Task: estimate the r2SCAN result for SrMnPdAs2 [I-4m2].
Answer: average Bader charge of Sr 1.44 e, average Bader charge of Mn 0.83 e, average Bader charge of Pd -0.45 e and average Bader charge of As -0.91 e

Task: estimate the r2SCAN result for Pt$_4$Pd$_3$V [C2/m].
Answer: average Bader charge of V 1.44 e, average Bader charge of Pd 0.00 e and average Bader charge of Pt -0.36 e